Calculated properties

ωB97X-D3(BJ) predicts that vapor-phase SiCl2 insertion into a bond of SiH2I2 producing SiHCl2SiHI2 has a product Si-H distance for the bond that was broken of 3.18 angstrom, a Mayer bond order of the broken Si-H bond in the product of 0.00, a Si-Si distance (new bond in the product) of 2.31 Å, a Si-Si Mayer bond order (new bond in the product) of 0.91, a length of the newly formed Si–H bond in the product of 1.48 angstrom and a Mayer bond index for the Si-H bond formed in the product of 0.94.
r2SCAN+rVV10 predicts that the reaction HCl(g) → HCl(surface, split or whole) on HCl-dosed hydroxylated m-HfO2(001), 7.6 bridging OH/nm² before dosing and 7.6 HCl/nm² adsorbed (cell area 1.05 nm²) (remark: not checked against measurements) has a mean reaction energy between zero coverage and this coverage of -1.01 eV and an incremental reaction energy, averaged from 5.7 per nm² up to this coverage of -0.39 eV.
r2SCAN + transition-state theory with a kT/h prefactor predicts that an O vacancy near the interface of orthorhombic Hf0.5Zr0.5O2(100) on amorphous SiO2 (0.7 Å into the orthorhombic Hf0.5Zr0.5O2 from interface 1, total charge +2, reaction: H in the O vacancy + H on a nearby anion → the vacancy + H2) (remark: one path at one site in one model; not checked against measurements) has a log10 k_f (k_f in s⁻¹, ZPE-corrected) at 125 °C of 1.2, a log10 k_f (k_f in s⁻¹, ZPE-corrected) at 400 °C of 6.2, a log10 of the backward rate constant in s⁻¹, including ZPE correction, at 125 °C of 10.5 and a log10 of the backward rate constant in s⁻¹, including ZPE correction, at 400 °C of 11.7.
transition-state theory on r2SCAN+rVV10 predicts that the reaction iPrOH → OiPr* + H* (by O-H scission; iPrOH = isopropanol) on pristine Ru(0001) (1.01 nm² supercell, gas pressure 10 Pa) (remark: this method missed its lab check on sticking probabilities; assumes that the H is carried off; with estimated vibrations) has a lg(r_net / s⁻¹) per site, competing pathways excluded, T = 150 °C of 4.5, a lg(r_net / s⁻¹) per site, competing pathways excluded, T = 250 °C of 4.4, a lg(r_net / s⁻¹) per site, competing pathways excluded, T = 350 °C of 4.2 and a lg(r_net / s⁻¹) per site, competing pathways excluded, T = 450 °C of 3.9.
r2SCAN predicts that interstitial F at the (114)[1-10] symmetric tilt grain boundary in C11b MoSi2 (one solute atom per 0.81 nm²) (remark: not checked against measurements; the host has moments that may be an artifact; the fracture surfaces are metastable) has a Rice-Wang change in work of separation per solute atom, solute at its most stable site on either fracture surface (negative if embrittling) of -3.56 eV, an areal change in separation energy caused by the solute, for the most favorable site on either fracture surface of -0.70 J/m^2 and a surface segregation energy from an interstitial site in bulk MoSi2, solute at its most stable site on either fracture surface (negative if bound) of -6.99 eV.
PBEsol + non-self-consistent spin-orbit coupling on rescaled r2SCAN geometries gives a freestanding (100) thin film (t = 2.37 nm) of cubic molybdenum (Mo) (Im-3m, cubic) (15 monolayers, 300 K, transport along [001]) (remark: not checked against measurements) a ballistic conductance per unit width of 24.3 G₀/nm, a ballistic Landauer conductance per cross-sectional area G/A of 0.801 ×10¹⁵ S/m², a bulk-normalized ballistic conductance per area of 0.619 and a conductivity relative to bulk at the same constant relaxation time of 0.399.
PBE0-D3(BJ)//ωB97X-D3(BJ) gives the gas-phase dissociative electron attachment e⁻ + SnMe3(CH2SiMe3) → SnMe3⁻ + CH2SiMe3 (remark: not checked against measurements) a thermodynamic threshold energy at 0 K of 1.46 eV.
HSE06 on r2SCAN geometries predicts that an O atom (bonded to 3 In and 1 Zn; 3.91 Å from the defect) at interstitial H (charge -1; as H on metal; nearest metals In at 1.9 Å, In at 2.0 Å, In at 2.2 Å, In at 3.2 Å and Zn at 3.3 Å) in amorphous indium-zinc oxide (5:1 In:Zn) (remark: such values missed their lab check; a learned potential made the glass; usually not the lowest form at this charge) has a ¹⁷O NMR quadrupolar coupling parameter C_Q of 5.60 MHz.
r2SCAN predicts that a Ga atom (bonded to 4 O; 3.74 Å from the defect) at interstitial H (charge +1; as a hydroxyl; nearest metals In at 2.5 Å, In at 2.7 Å, In at 2.7 Å, In at 2.9 Å and In at 3.2 Å) in amorphous indium-gallium oxide (3:1 In:Ga) (remark: not checked against measurements; a learned potential made the glass; without the cell's charged background, about 0.2 eV higher per unit of positive charge; with the core hole its sign may differ) has a ΔE_B(Ga 1s, initial state) with respect to the pristine-film Ga average of -0.01 eV and a ΔE_B(Ga 1s, initial state) with respect to the same site in the defect-free cell of 0.03 eV.
PBE0-D3(BJ) on r2SCAN+rVV10 geometries predicts that one HF molecule in Si22C22O33H66 supercell representing low-k OSG (SiCOH) with one terminal methyl per Si (lowest-energy site in one cell, centered 2 Å from the nearest atom of the pristine glass, shortest contact H–O 1.60 Å) (remark: not checked against measurements; the glass is a bond-switching model) has an E_sol (vs. free gas, < 0 if bound) of -0.47 eV.
r2SCAN+rVV10//rev-vdW-DF2 predicts that splitting of CHCHCCHCHC* into co-products CCHCHC* and C2H2* on the (0001) face of cobalt (remark: the same calculation in rev-vdW-DF2 missed its lab check; its magnetic state may differ from rev-vdW-DF2's) has an E_a from the adsorbed reactant of 0.93 eV.
PBE0-D3(BJ) on r2SCAN+rVV10 geometries predicts that the reaction Si-H + HCl → Si-Cl + H2 of one molecule with one Si-H bond in non-crystalline SiCN hydrogenated to 39 at.% H (cell formula Si36N22C28H54) (one representative site: d(Si–H) = 1.49 Å, attacked Si neighbors 1 H + 2 N + 1 C, leaving H neighbors 1 Si) (remark: the same calculation in r2SCAN+rVV10 missed its lab check on reaction energies; the glass is a bond-switching model) has a reaction energy E_rxn (w.r.t. the isolated molecule and bare glass, by-product outgassed, negative if downhill) of -0.91 eV.
PBE0-D3(BJ)//ωB97X-D3(BJ) gives electron-impact ion-pair formation from gas-phase As2H4 giving AsH2AsH⁺ and H⁻ (parent molecule: diarsane) (remark: not checked against measurements) a thermodynamic threshold energy at 0 K of 10.56 eV.
HSE06 predicts that Sc-doped polar orthorhombic HfO2 (Pca2₁) with Sc on 6.25% of cation sites and charge-compensating vacancies on 1.56% of O sites (fully relaxed, single Hf30Sc2O63 SQS) (remark: not checked against measurements) has a direction-averaged optical permittivity of 4.38.
rev-vdW-DF2//r2SCAN+rVV10 gives the reaction O-GaMe2* + O → O-GaMe(CH2)* + OH (hydrogen abstraction by a radical; following O-H* + GaMe3 → O-GaMe2* + CH4; the grafted Ga is bonded to one O and one OH of the surface) on α-cristobalite SiO2(101) surface with 4.9 single silanol groups/nm² (simulation cell of area 1.63 nm²) (remark: not checked against measurements) a reaction energy from separated reactants to separated products of -0.13 eV, a reaction energy ΔE_r before product desorption, referenced to the separated reactants of -0.50 eV and an energy of desorption of the volatile reaction product of 0.38 eV.
DLPNO-CCSD(T)/CBS//B3LYP-D4 plus ωB97M-V/SMD solvation gives the aqueous-phase reaction between H2O and SiH2(OH)(SiH2PH2) forming SiH2(OH)2 and SiH3(PH2) (pure water as a continuum only, non-dissociated solutes at 1 mol/L) (remark: checked against only a few measurements) a ΔG of reaction (25 °C) of -110.3 kJ/mol.